[ωB97M-V//r2SCAN+rVV10] amorphous SiO2 bearing 4.1 Si-CH3 per nm², with adsorbed SiH2I2, intact molecule, surface coverage 0.69 nm^-2 (remark: not checked against measurements; one small patch, and a learned potential made the glass): adsorbate binding energy Eb (more negative = stronger binding) = -0.61 eV